{"compound": "Ge at the Σ5 symmetric tilt grain boundary on the (310) plane with [001] tilt axis in fcc Ir", "system": "substituting for Ir 0.6 Å from the boundary plane, one solute atom per 0.94 nm²", "method": "r2SCAN", "remark": "this method missed its lab check", "solute binding energy relative to a substitutional site in bulk Ir, negative if bound [eV]": -0.80}